## In4Al3As2Sb5 (space group R3m), +3% uniaxial strain along [0001]
r2SCAN results
remark: without LO-TO splitting
highest phonon wavenumber at q = 0 (without LO–TO splitting): 336 1/cm

## RuCu$_{3}$Al$_{4}$ (space group P4/mmm)
HISS results
remark: without LO-TO splitting
highest phonon wavenumber at q = 0 (without LO–TO splitting): 415 1/cm